Simulation summary

Q: What does DFT (r2SCAN) give for a (100) slab of monoclinic Ba4GaO [P21/m]?
A: The electron work function is 2.52 eV.

Task: estimate the DFT (r2SCAN) result for a (103) slab of tetragonal CaZr2Ir2 [I4/mmm].
Answer: electron work function 3.16 eV

Task: estimate the DFT (r2SCAN) result for a (100) slab of tetragonal Zr2NbSi2 [P4/mbm].
Answer: electron work function 3.90 eV

Task: estimate the DFT (r2SCAN) result for a (101) slab of tetragonal VCo4Ga3 [I4/mmm].
Answer: electron work function 4.53 eV

Q: What does DFT (r2SCAN) give for the (010) surface of Tb3P2S [Immm]?
A: The electron work function is 2.91 eV.

Q: What does DFT (r2SCAN) give for a (111) slab of monoclinic TiW4 [C2/m]?
A: The electron work function is 4.81 eV.

Q: What does DFT (r2SCAN) give for a (20-3) slab of monoclinic La3Cu2 [C2/m]?
A: The electron work function is 2.62 eV.

Q: What does DFT (r2SCAN) give for the (20-1) surface of V3O2Te4 [C2/m]?
A: The electron work function is 5.24 eV.

Task: estimate the DFT (PBEsol) result for a (001) slab of tetragonal Hf4TiN4 [I4/m].
Answer: electron work function 2.91 eV

Task: estimate the DFT (r2SCAN) result for the (211) surface of VOs [Pm-3m].
Answer: electron work function 4.15 eV

Task: estimate the r²SCAN+rVV10 result for a (102) slab of orthorhombic NaZnSb2 [Pmmn].
Answer: electron work function 4.51 eV

Q: What does DFT (r2SCAN) give for a (113) slab of tetragonal TiNb4Mo3 [P4/mmm]?
A: The electron work function is 3.85 eV.

Task: estimate the DFT (r2SCAN) result for a (104) slab of tetragonal FeRh3Al4 [P4/mmm].
Answer: electron work function 4.83 eV

Task: estimate the DFT (r2SCAN) result for a (110) slab of orthorhombic Sr3Ga8 [Immm].
Answer: electron work function 3.45 eV

Measurements on Ca (fcc, Fm-3m) find a work function of 2.9 eV.
Task: estimate the DFT (r2SCAN) result for a (110) slab of bcc Ca.
Answer: electron work function 2.89 eV

Experiment gives Mo2C (phase not stated) a work function of 4.74 eV.
Q: What does DFT (r2SCAN) give for a (110) slab of orthorhombic Mo2C?
A: The electron work function is 3.80 eV.